Computed values

P substituting for one Si atom at a depth of 3.4 Å in Si/Ti-terminated TiSi(210), lattice parameters b < c < a / BEEF-vdW on rescaled rev-vdW-DF2 geometries (remark: the same calculation in rev-vdW-DF2 missed its lab check on pure metals) / substitutional incorporation energy (P source: gaseous PH3 minus 3/2 H2, Si sink: crystalline Si): -0.70 eV / energy of segregation from the corresponding site 5.0 Å deep to this site (negative if favorable): -0.07 eV
O_i near the a-ZrO2/a-SiO2 interface, d = 0.6 Å from interface 1 into a-ZrO2, bonding: 2 O (q = +2), 2 Si + 1 Zr (q = -2), E_F = VBM of a-ZrO2, reference: molecular O2 / HISS (remark: one site in one model; the defect moves or rebonds away from this site; not checked against measurements) / E_form(q = +1): -1.20 eV / E_form(q = 0): 0.88 eV
pristine Ir(111), N atom (in C6H18N3Ti; bonded to 2 C and Ti) of the adsorbed product of the step Ti(NMe2)4 → Ti(NMe2)3* + NMe2*, adsorbate coverage of 0.98 per nm² / PBEsol ΔSCF on r2SCAN+rVV10 geometries (remark: not checked against measurements; the product may have lower forms; the hole is probably overscreened in this small cell) / N 1s binding energy shift with respect to N bound to 2 C and one Ti in gas-phase TDMAT (work function of the adsorbate-free surface added): 0.58 eV
hydroxylated α-Al2O3(0001) with 15.3 bridging OH/nm², reaction O-AlMeCl* + O3 → O-AlCl(OOOMe)* (oxidant's insertion; following O-H* + AlMe2Cl → O-AlMeCl* + CH4; the grafted Al is bonded to one O and two OH of the surface), periodic surface cell, 1.37 nm² / r2SCAN+rVV10 / zero-point correction to ΔE_rxn, from the separated reactants to the product: 0.18 eV
Rh (space group Fm-3m), V randomly substituted for Rh, concentration of 12.0 per 100 host sites / GGA-PBEsol / g(E_F), electronic density of states per atom at the Fermi level: 1.1 states/(eV atom)
SiH3SiH2SiH2 adsorbed on Si-terminated PtSi(011) (axes b < a < c) precovered with 15.8 Si per nm², 1.58 nm² cell / RPBE//rev-vdW-DF2 (remark: the same calculation in rev-vdW-DF2 missed its lab check on clean surfaces; the surface itself rearranges; the layer rearranges into a lower form than its reference; the search may have missed a lower arrangement of the layer) / E_f (vs. SiH4(g), H2(g)): -0.20 eV / weakening of adsorption relative to the clean surface (positive if weaker): 0.06 eV
amorphous In-Ga-Zn oxide (In:Ga:Zn = 3:2:1), O atom (bonded to 1 In, 1 Ga and 1 Zn; to 2 In, 1 Ga and 1 Zn without the defect; 3.71 Å from the defect) at interstitial H (charge -1; as a hydroxyl; nearest metals Ga at 2.4 Å, In at 2.7 Å, Ga at 2.8 Å, Ga at 3.0 Å and Ga at 3.0 Å) / LAK on r2SCAN geometries (remark: such values missed their lab check; a learned potential made the glass; metals trap two of the electrons, and in HSE06 such forms are almost never as stable as charge +1) / ¹⁷O quadrupole coupling constant (C_Q): 3.12 MHz
a free-standing (001) film of 10 cation layers cut from rutile (P42/mnm) TiO2, 2×2 cell, with 4 HF taken up on each face per 84 Å² cell / one-shot HSE06 on r2SCAN+rVV10 orbitals and geometries (remark: not checked against measurements; these methods wrongly put other TiO2 phases below rutile) / total energy referenced to the bulk P42/mnm rutile phase and isolated HF molecules (T = 0 K): -15.5 meV per cation
Ru on Ta's site in amorphous Ru50Ta50, mean over sites / PBEsol on r2SCAN geometries (remark: not checked against measurements; a learned potential made the glass; only 1 site gave a value; sites were chosen for an easy hop of the host's atom) / migration barrier into a neighboring Ta vacancy: 1.32 eV
clean (111) facet of bixbyite-structured Y2O3, O atom (bonded to Mo) of intact adsorbed MoO2Cl2, adsorbate coverage of 0.52 per nm² / r2SCAN ΔSCF on r2SCAN+rVV10 geometries (remark: not checked against measurements; partly dissociated, with a bond stretched by over 18%; at best metastable, as a reacted form is lower; less sure, as electrons probably drifted into a level that the hole pulls down) / O 1s core-level shift (CLS) from the line of O bound to Mo in gas-phase MoO2Cl2: -2.28 eV / final-state relaxation contribution to the O 1s chemical shift from oxygen bonded to molybdenum in the free MoO2Cl2 molecule: -1.45 eV
the gas-phase protolysis HfH2I2 + H2 → HfH3I + HI / ωB97M-V//ωB97X-D3(BJ) (remark: this method missed its lab check on transition metals' reaction enthalpies) / ΔH of reaction at 298 K: 183.7 kJ/mol / reaction Gibbs free energy (T = 100 °C, p = 1 bar): 174.5 kJ/mol / reaction Gibbs free energy (T = 200 °C, p = 1 bar): 171.9 kJ/mol / reaction Gibbs free energy (T = 300 °C, p = 1 bar): 169.4 kJ/mol / reaction Gibbs free energy (T = 400 °C, p = 1 bar): 167.0 kJ/mol
amorphous In-Ga-O with In:Ga = 2:1, In atom (bonded to 6 O at 2.03 to 2.54 Å), quenched, defect-free, sample ID 7 / r²SCAN (remark: such values missed their lab check, which had only other elements; a learned potential made the glass) / ¹¹⁵In C_Q: -351 MHz / η (EFG): 0.70
amorphous In-Ga-Zn oxide (In:Ga:Zn = 2:1:2), In atom (with a share of the trapped electrons; neighbours O at 2.05, 2.21 and 2.22 Å; nearest metal Zn at 2.71 Å; 3.73 Å from the defect) at interstitial H (charge -1; as a hydroxyl; nearest metals In at 2.7 Å, Zn at 2.7 Å, Zn at 2.7 Å, Ga at 2.9 Å and Zn at 3.0 Å) / HSE06 on r2SCAN geometries (remark: such values missed their lab check, which had only other elements; a learned potential made the glass; metals trap two of the electrons, and in HSE06 such forms are almost never as stable as charge +1; includes a lasting rearrangement of the glass) / ¹¹⁵In C_Q: -449 MHz / η (EFG): 0.39
Al7BN8 (space group Cm), nickel substitutional on aluminum, ordered compound, not a random alloy, Wyckoff site 4b, 4 × N at d_avg = 1.90 Å / HSE / r_min(Ni–N), charge state q = +3: 1.81 Å / magnitude of the Ni displacement from its lattice site for defect charge +3: 0.16 Å / r_min(Ni–N), charge state q = +2: 1.87 Å / magnitude of the Ni displacement from its lattice site for defect charge +2: 0.21 Å / r_min(Ni–N), charge state q = 0: 1.88 Å / magnitude of the Ni displacement from its lattice site for defect charge 0: 0.01 Å
baddeleyite-type HfO2, calcium–hydrogen defect pair (Ca_Hf–H_i), charge 0, spin 1/2, about C1 symmetry, nucleus: Ca with 1 H at 2.18 Å and 7 O at 2.21 to 2.48 Å, part of the defect, 2.48 Å from the atom with the most spin / r2SCAN on HSE06 geometries (remark: this charge is never the stable one) / site spin magnetisation (Voronoi-cell integration): 0.006 electrons
the reaction Al(CH3)2Cl* → Al(CH3)Cl* + CH3* on Al-terminated Al3Ta(110) precovered with 3.6 N(CH3)2 per nm², 1.4 nm² cell / rev-vdW-DF2 (remark: this method missed its lab check on clean surfaces' barriers; the layer rearranges into a higher form than its reference, and a lower one may exist; the clean surface was searched harder than the layer; the clean surface's value is doubtful) / transition-state energy relative to that on the clean surface, both referenced to the gas phase: 1.00 eV